DFT results

Crystal; Case; Functional; Strain-induced change in total energy [meV per atom]; Direction-averaged in-plane stress σip (positive for tension) [GPa]
InN; -2.4% biaxial strain in the (0001) plane, other dimensions held; GFN1-xTB (tight binding); 11.55; -4.680